compound	symmetry	case	method	remark	average distance from each atom to its closest neighbor [Å]	z_max − z_min of the slab's atomic positions [Å]	minimum atomic pair distance r_min [Å]
wolframite-type FeVO4	P2/c	(001) surface, 7.1 Å film	PBEsol	not the ground state	1.785	6.233	1.673
inverse trirutile Cr2WO6(1 0 0)	-	9.1 Å film	HSE06	not the ground state	1.870	8.816	1.792